First-principles data

Compound	Space group	Case	Functional	Remark	Result
Ga3AlSeTe2S3	Cm	-	PET-OMat-S (machine-learned potential)	-	G_VRH 17.39 GPa; Hill Young's modulus EH 42.18 GPa; highest zone-center phonon frequency of the computed cell 404.5 cm-1; enthalpy of mixing ΔH_mix from the Cm end members Ga3AlSeTe5 and Ga3AlSeS5 35.10 meV per atom; Poisson's ratio (Voigt–Reuss–Hill average) 0.213; longitudinal sound velocity vl (polycrystalline) 3.406 km/s
Hf4BN3	Pm-3m	-	PBEsol	-	near-Fermi-level density of states (DOS, window half-width ≈ 0.2 eV) 0.278 states/eV per atom; G_VRH 177.6 GPa; Hill Young's modulus EH 434.1 GPa; elastic modulus C11 557.6 GPa; elastic modulus C12 112.0 GPa; elastic modulus C44 152.5 GPa
TiCu2Al3	Pm	-	r²SCAN+SOC	-	cell volume per atom 14.2 Å³ per atom
Nb9Fe2Ru	C2/m	-	MS-B86bl	-	near-Fermi-level density of states (DOS, window half-width ≈ 0.4 eV) 0.691 states/eV per atom
K3NbS4	I-43m	-	r2SCAN	-	density 2.408 g/cm3; average nearest-neighbour interatomic distance 2.620 Å; unit cell dimension a 7.757 Å; mean bond length between the K site and its 4 nearest neighbours 3.167 Å
AuNi3	Pm-3m	at the lattice parameters of AuCu3	HSE06	-	wavenumber of the lowest-lying optical phonon at the Brillouin zone centre (negative if imaginary) 124.0 cm-1
Mg2Cd2Zn2Te5S	C2	-	r2SCAN	without LO-TO splitting	top zone-centre optical mode 310 cm-1
Ag2Zn3	R-3m	-	vdW-DF-C09	-	near-Fermi-level density of states (DOS, window half-width ≈ 0.2 eV) 0.206 states/eV per atom
InAl3N4	Pm	-	DD-RSH-CAM	-	theoretical min. direct gap 3.864 eV
HfTaV4	F-43m	-	HSE06	-	heat of formation -0.01 eV atom⁻¹
HfNb2TiC4	P2/m	-	PBEsol	without LO-TO splitting	top zone-centre optical mode 741 cm-1
NiRu3Cu8	P-3m1	-	HSE06	-	wavenumber of the lowest-lying optical phonon at the Brillouin zone centre (negative if imaginary) 91.16 cm-1
Zn2SiO4 phase III	-	sheared by +1.5% between the [001] and [010] axes	PBEsol	-	E(ε) − E(0) 0.356 meV per atom; shearing stress 0.606 GPa
CsNaMg2P2	P4mm	-	r2SCAN	-	cell volume per atom 27.2 Å³ per atom
Sc2TeSe	P63/mmc	-	r2SCAN	-	heat of formation -1.63 eV atom⁻¹
SrCaAg2Ga2	P-3m1	-	MACE-MPA-0 (machine-learned potential)	-	G_VRH 19.72 GPa; Hill Young's modulus EH 49.91 GPa; elastic modulus C11 80.43 GPa; elastic modulus C12 31.48 GPa; elastic modulus C13 23.18 GPa; elastic modulus C33 34.91 GPa